Calculated properties

| formula | symmetry | theory | electronic DOS in a window of about ±0.2 eV centered on the Fermi energy [states/eV per atom] |
|---|---|---|---|
| ZrTaWN3 | P3m1 | GGA-PBE | 0.455 |